First-principles data

At the r2SCAN+rVV10 on rev-vdW-DF2 geometries level, an ordered monolayer of the alcohol C12H26O (R-OH → RO* + ½ H2, R = dodecyl) on Ta(110) (clean surface) (Γ = 3.72 molecules nm⁻², 2/cell) (remark: not checked against measurements) shows a ΔE_rxn per molecule (vs uncoated surface + gas, negative if favourable) of -3.39 eV and a bare-substrate work function of 5.02 eV.
According to binary-encounter-Bethe (BEB) theory on G0W0 levels//ωB97X-D3(BJ), gaseous ScO(OH) (name: hydroxooxoscandium) (remark: not checked against measurements) has a maximum total ionisation cross section by electron impact of 8.53 Å² and an electron energy at which the ionization cross section peaks of 83 eV.
At the PBEsol on r2SCAN geometries level, the recoil ejection of Si from the surface of non-crystalline Si3N4 with NH2 and NH, rearranged, then with added HF at an areal density of 3.4 nm⁻² (kick along the outward normal to the Si atom and not to its ligands, which has 3 Si-N and 1 Si-F bonds to the surface or its ligands and lies 2.02 Å below the highest atom, 1.16 nm² cell at 0 K) (remark: not checked against measurements; a learned potential made the glass) shows an energy cost of removing a neutral silicon atom with all atomic positions fixed of 18.97 eV.
At the RPBE on r2SCAN geometries level, vacancy-mediated Ta diffusion in zirconium boride (ZrB2) (P6/mmm, hexagonal) (replacing zirconium, with a zirconium-site vacancy as its partner) (remark: not checked against measurements; may not be converged with the cell's size) shows a solute–vacancy binding enthalpy at 0 K (positive when the pair is bound) of 0.36 eV.
According to r2SCAN+rVV10, initially bare Ag(111), after adsorbing 13.9 Br per nm² (0.86 nm² cell) (remark: a rebuilt layer, which a real surface needn't reach) has a total number of ruptured back bonds in the cell of 47.
According to HISS, the H-decorated C_O defect in the near-interface region of a-Al2O3 on bixbyite In2O3(001) (z = 0.4 Å into amorphous Al2O3, with z = 0 at interface 1) (remark: one site in one model; includes a wider rearrangement of the stack; not checked against measurements) has a binding energy of H relative to a free H atom (positive if bound), charge state +3 before and after binding of 3.22 eV, a binding energy of H relative to a free H atom (positive if bound), charge state +2 before and after binding of 3.13 eV, a binding energy of H relative to a free H atom (positive if bound), charge state +1 before and after binding of 3.02 eV and a binding energy of H relative to a free H atom (positive if bound), charge state 0 before and after binding of 4.12 eV.
According to HSE06+D3(BJ), the Mo_Al defect near the amorphous Al2O3/1L MoS2 interface (2.0 Å into the amorphous Al2O3 from interface 1, at a site bonded to 4 O, Fermi level at the VBM of monolayer MoS2, against bcc Mo and fcc Al) (remark: one site in one model; not converged with the cell's size; a hybrid's energy for a metal is a doubtful reference; not checked against measurements) has a formation energy, charge state +1 of 2.30 eV.
According to r2SCAN with semicore states, an O atom (bonded to 2 Ga and 2 Zn at 1.88 to 2.09 Å) in amorphous gallium zinc oxide with an atomic Ga:Zn ratio of 5:1 (undefected host, quenched structure no. 3) (remark: such values missed their lab check; a learned potential made the glass) has a ¹⁷O QCC (C_Q) of 2.01 MHz.
According to HSE06 on r2SCAN geometries, a Ga atom (bonded to 4 O; 2.69 Å from the defect) at an O vacancy with one H 2.3 Å away (charge -1; as H on metal; the missing O was bonded to 2 Ga and 1 Zn; the metals nearest to the vacant site are Zn at 1.2 Å, Ga at 1.7 Å, Ga at 2.5 Å, Ga at 3.0 Å and Ga at 3.1 Å) in amorphous gallium zinc oxide with an atomic Ga:Zn ratio of 2:1 (remark: such values missed their lab check; a learned potential made the glass; metals trap two of the electrons) has a C_Q (e²qQ/h) of ⁷¹Ga of -16.7 MHz.
According to r2SCAN+rVV10, a freestanding Hf0.5Zr0.5O2 membrane with (112) faces and 7 cation layers, derived from the tetragonal P42/nmc polymorph (indices in the a, b, c = 3.6, 3.6, 5.2 Å setting, Hf/Zr alternating plane by plane, adsorbate-free) (remark: not checked against measurements; it may have no barrier to the lower form; only metastable) has an effective co-ordination number of cation layer 7, counting inwards from the face whose vacuum level is higher of 5.2.
According to ωB97M-V//ωB97X-D3(BJ), the gas-phase dissociative electron attachment e⁻ + As(NEt2)2(OH) → As(NEt2)(OH)⁻ + NEt2 (remark: not checked against measurements) has a thermodynamic threshold energy at 0 K of 1.62 eV.
According to transition-state theory with Eckart tunneling on PW6B95-D3(BJ)//ωB97X-D3(BJ), the gas-phase protolysis Hf(N(CH3)2)3Cp + HCOOH → Hf(N(CH3)2)3(HCOO) + CpH (remark: the same calculation in ωB97M-V missed its lab check on rates; part of the path wasn't followed, so the barrier may be higher) has a common logarithm of the high-pressure limiting rate coefficient in cm³ molecule⁻¹ s⁻¹ at 100 °C of -22.9, a common logarithm of the high-pressure limiting rate coefficient in cm³ molecule⁻¹ s⁻¹ at 200 °C of -21.4, a common logarithm of the high-pressure limiting rate coefficient in cm³ molecule⁻¹ s⁻¹ at 300 °C of -20.3 and a common logarithm of the high-pressure limiting rate coefficient in cm³ molecule⁻¹ s⁻¹ at 400 °C of -19.5.
According to RPBE//r2SCAN+rVV10, the etch step (*Ge)GeF3 + F(g) → *Ge• + GeF4(g) (F• breaking the last Ge-Ge back bond; once the site has reacted with 2 F2) on Ge(110) with one F on each top Ge atom (1.36 nm² surface cell) (remark: r2SCAN+rVV10 missed its lab check on barriers; no saddle was found; other bonds change too; semilocal DFT tends to lower or remove radicals' barriers) has an overall activation energy with desorption included, taken as the largest climb from any state to a later one of 0.00 eV.
At the PBE0-D3(BJ)/SMD//B3LYP-D4 level, the aqueous cleavage of the Si-N bond of SiF2-NH in the ring SiF2NH(SiH2NH) (a cluster model of silicon nitride) by acid hydrolysis with H3O⁺ (3 further explicit waters, etchant at 1 mol/L, an alternative to the lowest path found, associative path) (remark: this method missed its lab check; the vibrations don't confirm a saddle; ωB97M-V's Si-N barriers are far below those from measured etch rates) shows a Δ‡G at 25 °C (greatest increase from the reactants or any preceding local minimum) of 42.1 kJ/mol.
According to LAK on r2SCAN geometries, an In atom (bonded to 5 O; 2.51 Å from the defect) at an O vacancy (charge +2; the missing O was bonded to 1 In and 2 Ga; nearest metals Ga at 2.4 Å, In at 2.5 Å, Ga at 2.5 Å, Zn at 2.9 Å and Zn at 3.3 Å) in a-In–Ga–Zn–O with cation ratio In:Ga:Zn = 1:3:2 (remark: such values missed their lab check, which had only other elements; a learned potential made the glass) has a C_Q(¹¹⁵In) of 260 MHz.
At the r2SCAN+rVV10 level, the reaction B-O + CH3OH → B-OCH3 + H-O of one molecule with one B-O bond in amorphous Si28B6P4O75 (BPSG, 3 B : 2 P : 14 Si) (for cleavage of one typical 1.35 Å bond between the B under attack (bound to 3 O) and the departing O (bound to 1 B and 1 Si, bond angle 149°)) (remark: this method missed its lab check on reaction energies; the glass is a bond-switching model; the attacked bond doesn't fully break; the energy may include a settling of the glass) shows a Δ_rE relative to the infinitely separated molecule and glass, negative if exoergic of -0.03 eV.